Computed values

Compound	Space group	Case	Method	Remark	Magnetic moment [μB/atom]	measured
EuCu4P12	Im-3	-	PBE+U	-	0.4	-
NbCr3N4	P4/mmm	-	r2SCAN+rVV10	-	1.0	-
LiCo2O4	Imma	-	PBE+U	not the ground state	0.7	-
MnTe	P63/mmc	at 6 gigapascals	DFT-HSE06	-	0.0	-
Cr3V3B8	Pmm2	-	DFT-PBE	-	0.0	-
CoInNi	P3m1	-	rSCAN	-	0.0	-
antiperovskite PdFe3N	-	-	HSE03	-	1.8	-
Zn3CuO4	C2/m	-1.5% equibiaxial strain in (001)	DFT (LDA)	-	0.1	-
WMnSb2	P-3m1	at 6 gigapascals	DFT-PBE	-	0.6	-
Os3Si	Fm-3m	in the unit cell of Mo3Si	DFT-PBEsol	doubtful	0.0	-
PbNdZnTaO6	F-43m	-	LAK	-	0.3	-
NiFe4	Fmmm	-	DFT-PBEsol	-	1.9	Fe0.8Ni0.2 (alloy): saturation moment per atom 2.22 μB
Mn6LuNaO8	R3	-	DFT-r2SCAN	-	0.0	-
Cr4La2Ba2O11	Cmmm	-	PBE+U	-	0.0	-
VKRb2F6	Fm-3m	-	DFT-PBE	-	0.2	-
SnMn3N	P-4m2	-	DFT-HSE06	-	0.0	SnMn3N (perovskite, Pm-3m): saturation moment per atom 0.396 μB (ferromagnetic, per Mn atom)